r²SCAN predicts that an arsenic interstitial in Co2Al5 in P6_3/mmc, no. 194 has a binding energy of one added As atom of -2.82 eV, a volume that one added As atom takes up of 20.7 Å³ and a change of the cell's net moment with one As atom added of 0.00 μB.